Computed values

With r²SCAN+U, we obtain for NiZnAg2F6 [No. 2] an elastic stiffness constant C11 of 125 GPa, an elastic stiffness constant C12 of 76.7 GPa, an elastic stiffness constant C13 of 98.7 GPa, an elastic stiffness constant C22 of 125 GPa, an elastic stiffness constant C23 of 98.0 GPa and an elastic stiffness constant C33 of 132 GPa.
Calculations on Co6AlGe [P4/mmm] with r2SCAN yield an elastic stiffness constant C11 of 354 GPa, an elastic stiffness constant C12 of 76.7 GPa, an elastic stiffness constant C13 of 159 GPa, an elastic stiffness constant C33 of 269 GPa, an elastic stiffness constant C44 of 137 GPa and an elastic stiffness constant C66 of 55.7 GPa.
Calculations on InRhBa4 [No. 15] with r2SCAN (remark: elastically unstable) yield an elastic stiffness constant C44 of 8.6 GPa, an elastic stiffness constant C55 of 7.4 GPa, an elastic stiffness constant C66 of -0.3 GPa, an elastic stiffness constant C15 of 3.9 GPa, an elastic stiffness constant C25 of 2.2 GPa and an elastic stiffness constant C35 of -3.3 GPa.
With r2SCAN, we obtain for Nb2CSb MAX phase an elastic stiffness constant C11 of 258 GPa, an elastic stiffness constant C12 of 112 GPa, an elastic stiffness constant C13 of 149 GPa, an elastic stiffness constant C33 of 287 GPa and an elastic stiffness constant C44 of 118 GPa.
Calculations on MnRb2SiS4 [No. 70] with r²SCAN+rVV10 yield an elastic stiffness constant C11 of 61.1 GPa, an elastic stiffness constant C12 of 10.6 GPa, an elastic stiffness constant C13 of 9.5 GPa, an elastic stiffness constant C22 of 26.1 GPa, an elastic stiffness constant C23 of 12.4 GPa and an elastic stiffness constant C33 of 31.2 GPa.
With r2SCAN, we obtain for VMnRu4Si2 [R-3m] an elastic stiffness constant C11 of 436 GPa, an elastic stiffness constant C12 of 177 GPa, an elastic stiffness constant C13 of 177 GPa, an elastic stiffness constant C33 of 425 GPa, an elastic stiffness constant C44 of 124 GPa and an elastic stiffness constant C14 of -4.3 GPa.
Calculations on Cs2BaO4 [No. 122] with r2SCAN yield an elastic stiffness constant C11 of 48.5 GPa, an elastic stiffness constant C12 of 17.4 GPa, an elastic stiffness constant C13 of 21.8 GPa, an elastic stiffness constant C33 of 50.9 GPa, an elastic stiffness constant C44 of 14.3 GPa and an elastic stiffness constant C66 of 9.9 GPa.
With r2SCAN, we obtain for IrCoGe4 [No. 123] an elastic stiffness constant C11 of 193 GPa, an elastic stiffness constant C12 of 107 GPa, an elastic stiffness constant C13 of 131 GPa, an elastic stiffness constant C33 of 204 GPa, an elastic stiffness constant C44 of 35.8 GPa and an elastic stiffness constant C66 of 30.2 GPa.
Calculations on ZnCu3Sr4 [No. 25] with r2SCAN yield an elastic stiffness constant C44 of 18.8 GPa, an elastic stiffness constant C55 of 20.0 GPa and an elastic stiffness constant C66 of 14.7 GPa.
With r2SCAN, we obtain for Y2Ru4IrB4 [Fmmm] an elastic stiffness constant C11 of 332 GPa, an elastic stiffness constant C12 of 154 GPa, an elastic stiffness constant C13 of 104 GPa, an elastic stiffness constant C22 of 308 GPa, an elastic stiffness constant C23 of 162 GPa and an elastic stiffness constant C33 of 358 GPa.
With r²SCAN+rVV10, we obtain for HgGeSe [No. 11] an elastic stiffness constant C11 of 37.7 GPa, an elastic stiffness constant C12 of 40.6 GPa, an elastic stiffness constant C13 of 14.9 GPa, an elastic stiffness constant C22 of 74.4 GPa, an elastic stiffness constant C23 of 13.8 GPa and an elastic stiffness constant C33 of 39.7 GPa.
With r2SCAN, we obtain for GaMnGe [No. 129] an elastic stiffness constant C11 of 105 GPa, an elastic stiffness constant C12 of 57.3 GPa, an elastic stiffness constant C13 of 48.3 GPa, an elastic stiffness constant C33 of 182 GPa, an elastic stiffness constant C44 of 53.2 GPa and an elastic stiffness constant C66 of 39.6 GPa.
Calculations on Pt3La2Si [No. 25] with r2SCAN yield an elastic stiffness constant C44 of 15.6 GPa, an elastic stiffness constant C55 of 26.1 GPa and an elastic stiffness constant C66 of 30.5 GPa.
Calculations on InAu3Ba2Ge4 [No. 115] with r2SCAN yield an elastic stiffness constant C11 of 102 GPa, an elastic stiffness constant C12 of 49.8 GPa, an elastic stiffness constant C13 of 54.5 GPa, an elastic stiffness constant C33 of 109 GPa, an elastic stiffness constant C44 of 31.0 GPa and an elastic stiffness constant C66 of 27.6 GPa.
Calculations on V2PdSe2S4 [No. 12] with r²SCAN+rVV10 yield an elastic stiffness constant C11 of 47.3 GPa, an elastic stiffness constant C12 of 12.2 GPa, an elastic stiffness constant C13 of 23.4 GPa, an elastic stiffness constant C22 of 152 GPa, an elastic stiffness constant C23 of 28.6 GPa and an elastic stiffness constant C33 of 152 GPa.
With r²SCAN+rVV10, we obtain for HgC4N2H4Cl2 [No. 12] an elastic stiffness constant C46 of -2.7 GPa.
Calculations on C12H15NO5 [No. 4] with r²SCAN+rVV10 yield an elastic stiffness constant C46 of -1.0 GPa.
With r2SCAN, we obtain for VTi2B2 [No. 127] an elastic stiffness constant C11 of 412 GPa, an elastic stiffness constant C12 of 83.2 GPa, an elastic stiffness constant C13 of 109 GPa, an elastic stiffness constant C33 of 338 GPa, an elastic stiffness constant C44 of 183 GPa and an elastic stiffness constant C66 of 159 GPa.
Calculations on RhTi2S4 [C2/m] with r2SCAN yield an elastic stiffness constant C11 of 177 GPa, an elastic stiffness constant C12 of 69.6 GPa, an elastic stiffness constant C13 of 70.5 GPa, an elastic stiffness constant C22 of 200 GPa, an elastic stiffness constant C23 of 71.9 GPa and an elastic stiffness constant C33 of 188 GPa.
Calculations on Co3Ni3S8 [No. 166] with r2SCAN yield an elastic stiffness constant C11 of 212 GPa, an elastic stiffness constant C12 of 90.3 GPa, an elastic stiffness constant C13 of 97.2 GPa, an elastic stiffness constant C33 of 204 GPa, an elastic stiffness constant C44 of 58.4 GPa and an elastic stiffness constant C14 of -5.1 GPa.
With r2SCAN, we obtain for brannerite-type copper metavanadate [No. 12] (remark: elastically unstable) an elastic stiffness constant C11 of 145 GPa, an elastic stiffness constant C12 of 77.0 GPa, an elastic stiffness constant C13 of 33.5 GPa, an elastic stiffness constant C22 of 238 GPa, an elastic stiffness constant C23 of 74.6 GPa and an elastic stiffness constant C33 of 93.3 GPa.
With r²SCAN+U, we obtain for WCr2MnO8 [No. 65] an elastic stiffness constant C44 of 108 GPa, an elastic stiffness constant C55 of 160 GPa and an elastic stiffness constant C66 of 41.6 GPa.
With r2SCAN, we obtain for Cu2Lu [No. 74] an elastic stiffness constant C11 of 149 GPa, an elastic stiffness constant C12 of 69.4 GPa, an elastic stiffness constant C13 of 103 GPa, an elastic stiffness constant C22 of 133 GPa, an elastic stiffness constant C23 of 70.7 GPa and an elastic stiffness constant C33 of 145 GPa.
Calculations on příbramite (copper antimony diselenide) [No. 62] with r²SCAN+rVV10 yield an elastic stiffness constant C44 of 24.0 GPa, an elastic stiffness constant C55 of 22.2 GPa and an elastic stiffness constant C66 of 24.1 GPa.
Calculations on BiAg2YS4 [No. 10] with r2SCAN yield an elastic stiffness constant C44 of 26.1 GPa, an elastic stiffness constant C55 of 14.2 GPa, an elastic stiffness constant C66 of 13.2 GPa, an elastic stiffness constant C15 of 3.5 GPa, an elastic stiffness constant C25 of -3.2 GPa and an elastic stiffness constant C35 of -12.2 GPa.
With r2SCAN, we obtain for Au3Tm3Sb4 [No. 220] an elastic stiffness constant C11 of 147 GPa, an elastic stiffness constant C12 of 61.8 GPa and an elastic stiffness constant C44 of 43.5 GPa.
With r2SCAN, we obtain for GaInAuCa [No. 12] an elastic stiffness constant C44 of 52.8 GPa, an elastic stiffness constant C55 of 44.7 GPa, an elastic stiffness constant C66 of 31.2 GPa, an elastic stiffness constant C15 of -1.4 GPa, an elastic stiffness constant C25 of 5.2 GPa and an elastic stiffness constant C35 of 5.4 GPa.
Calculations on CaLaPtCu [Amm2] with r2SCAN yield an elastic stiffness constant C44 of 24.4 GPa, an elastic stiffness constant C55 of 27.3 GPa and an elastic stiffness constant C66 of 22.2 GPa.
Calculations on In3PtBa [No. 129] with r2SCAN yield an elastic stiffness constant C11 of 88.8 GPa, an elastic stiffness constant C12 of 28.1 GPa, an elastic stiffness constant C13 of 56.0 GPa, an elastic stiffness constant C33 of 85.1 GPa, an elastic stiffness constant C44 of 19.7 GPa and an elastic stiffness constant C66 of 14.0 GPa.
With r2SCAN, we obtain for AlSc4N3 [No. 194] an elastic stiffness constant C11 of 311 GPa, an elastic stiffness constant C12 of 80.2 GPa, an elastic stiffness constant C13 of 60.2 GPa, an elastic stiffness constant C33 of 300 GPa and an elastic stiffness constant C44 of 102 GPa.
With r²SCAN+rVV10, we obtain for C18H18N8Pd [P-1] an elastic stiffness constant C44 of 9.7 GPa, an elastic stiffness constant C55 of 9.0 GPa, an elastic stiffness constant C66 of 9.6 GPa, an elastic stiffness constant C14 of 0.8 GPa, an elastic stiffness constant C15 of -0.1 GPa and an elastic stiffness constant C16 of 0.0 GPa.
Calculations on SnCa4Sb [No. 123] with r2SCAN yield an elastic stiffness constant C11 of 64.1 GPa, an elastic stiffness constant C12 of 26.7 GPa, an elastic stiffness constant C13 of 16.5 GPa, an elastic stiffness constant C33 of 72.8 GPa, an elastic stiffness constant C44 of 18.2 GPa and an elastic stiffness constant C66 of 28.7 GPa.